Within DFT (PBEsol), an aluminum atom occupying a silicon lattice site (AlSi) (3-fold site) in Sc3Cu4Si4 (C2/m, monoclinic) (on 1 of 12 sublattice sites) is found to have a density of electronic states g(E) within roughly 0.4 eV on either side of the Fermi level of 0.316 states/eV per atom.